UNI (P4/nmm) / rev-vdW-DF2+SOC (remark: doubtful) / DOS near EF (about ±0.2 eV): 1.146 states/eV per atom